{"compound": "thallium copper iodide (TlCu2I3)", "space_group": "Cmcm", "method": "r2SCAN+rVV10", "density [g/cm³]": 6.30, "energy above competing phases [meV/atom]": 32, "cohesive energy [eV/atom]": 2.84}
{"compound": "palladium ruthenium fluoride (PdRuF6)", "space_group": "R-3", "system": "element: Ru", "method": "PBEsol+U+V", "mean U by linear response [eV]": 4.80, "mean V to the ligands by linear response [eV]": 1.14, "d share of the valence-band top by PBEsol+U+V [%]": 51}